Q: What does r2SCAN-D4/SMD//B3LYP-D4 give for the Si(SiH3)(OH)2-H + H2O2 + HF reaction in water oxidizing the Si-H bond (silicon cluster model) (nonconcerted oxidation, 3 additional explicit H₂O, 1 M preformed etchant complex) (remark: this method missed its lab check)?
A: The largest free energy barrier at 25 °C measured from the reactants or any preceding minimum is 51.8 kJ mol⁻¹ and the per-bond log10 TST rate (rate in s⁻¹) for 1 M preassociated etchant at T = 25 °C is 3.7.

Task: estimate the HSE06 on r2SCAN geometries result for an O atom (bonded to 2 In and 1 Ga; 2.71 Å from the defect) at an O vacancy (charge 0; the missing O was bonded to 2 In and 1 Ga; nearest metals In at 1.5 Å, In at 1.8 Å, Ga at 2.2 Å, In at 3.6 Å and Ga at 3.7 Å) in amorphous multicomponent oxide with In, Ga and Zn cations in a mole ratio of 3:2:1 (remark: such values missed their lab check; a learned potential made the glass; the structure isn't a minimum in HSE06).
Answer: ¹⁷O QCC (C_Q) 5.56 MHz